Calculated properties

1. V_O near the a-Al₂O₃/a-InGaZn₄O₇ interface, a-Al₂O₃ side, 2.1 Å from interface 2, site with 3 Al nearest neighbors: DFT-HSE06 (remark: one site in one model; one charge is only metastable; a nearby site is lower; a lower state of another sort isn't counted; not converged with the cell's size; a lower structure may be missing; this method missed its lab check) thermodynamic transition level ε(+2/+1) relative to the valence band maximum of amorphous InGaZn₄O₇ 3.54 eV, CTL (+2/+1) depth below the a-InGaZn₄O₇ CBM -1.07 eV, thermodynamic transition level ε(+2/+1) relative to the valence band maximum of amorphous Al₂O₃ 3.52 eV, CTL (+2/+1) depth below the a-Al₂O₃ CBM 1.92 eV, thermodynamic transition level ε(+2/0) relative to the valence band maximum of amorphous InGaZn₄O₇ 2.84 eV, CTL (+2/0) depth below the a-InGaZn₄O₇ CBM -0.37 eV